{"compound": "InGaAlN3", "space_group": "P3m1", "method": "LDA", "Debye temperature derived from elastic moduli [K]": 558.7}
{"compound": "TaVC2", "space_group": "P4/mmm", "method": "r2SCAN", "Debye temperature derived from elastic moduli [K]": 701.5}
{"compound": "YHg", "space_group": "R-3m", "method": "PET-OMat-S (machine-learned potential)", "Debye temperature derived from elastic moduli [K]": 177.9}
{"compound": "Hg2Be2S3Se", "space_group": "P3m1", "method": "PBE", "Debye temperature derived from elastic moduli [K]": 246.5}
{"compound": "BaAlGe", "space_group": "P-6m2", "method": "r2SCAN", "Debye temperature derived from elastic moduli [K]": 307.6}
{"compound": "TiInN2", "space_group": "P4/mmm", "method": "PBEsol", "Debye temperature derived from elastic moduli [K]": 575.8}
{"compound": "YB2", "space_group": "P6/mmm", "system": "fixed ScB2 cell", "method": "r2SCAN", "Debye temperature derived from elastic moduli [K]": 924.8}
{"compound": "Au2In2SeS3", "space_group": "C2", "method": "r2SCAN", "Debye temperature derived from elastic moduli [K]": 153.8}